[RPBE//rev-vdW-DF2] loss of one H atom from adsorbed CH3CH2OH to the Mo(110) surface, leaving CH2CH2OH* and H*, at a C6H6 precoverage of 1.7 per nm², surface cell area 1.75 nm² (remark: the reactant is unbound in this method, so this means little): activation energy (Ea) relative to the adsorbed reactant state = 0.83 eV
[rev-vdW-DF2] loss of one Cl atom from adsorbed IrCl(CO)3 to the Ir(111) surface, leaving Ir(CO)3* and Cl*, at a NH precoverage of 5.8 per nm², surface cell area 1.03 nm² (remark: this method missed its lab check on clean surfaces' barriers; a bond is so stretched that an adsorbate may be little more than its pieces; the layer rearranges into a higher form than its reference, and a lower one may exist; the saddle has no imaginary mode on a rigid slab): activation energy (Ea) relative to the adsorbed reactant state = 0.38 eV
[RPBE//rev-vdW-DF2] cleavage of CH3CH2OH* into CH3CH2O* and H* on the (111) face of rhodium predosed with 2.5 Me-amd per square nanometre, 1.57 nm² cell, Me-amd: N,N'-dimethylacetamidinate (remark: the reactant is unbound in this method, so this means little): activation energy (Ea) relative to the adsorbed reactant state = 1.04 eV
[optB88-vdW//rev-vdW-DF2] dissociation of adsorbed CH3CH2I into adsorbed C2H5 and I on F-precovered Ru(0001) (11.8 F atoms per nm²), surface cell area 1.02 nm² (remark: the same calculation in rev-vdW-DF2 missed its lab check on clean surfaces' barriers; the barrier may be far too high, as the path may not begin at the reactant's lowest pose; only an estimate, as no saddle converged): activation energy (Ea) relative to the adsorbed reactant state = 2.02 eV, energy of the activated complex relative to the reactant in the gas phase = 0.56 eV, transition-state destabilization relative to the clean surface, both energies referenced to the gas (positive = less stable) = 1.85 eV